Computed values

crystal  system  method  remark  ⁷⁵As nuclear quadrupole coupling constant [MHz]
zincblende gallium monoarsenide  Pd_Ga defect, charge -1, spin 1, about C3v symmetry, nucleus: As with 4 Ga at 2.44 to 2.45 Å, 6.25 Å from the atom with the most spin, mean of 3 alike  r²SCAN on HSE06 geometries  the ground state is unsure; sensitive to the k-mesh; rough, as it's sensitive to the k-mesh  -8.32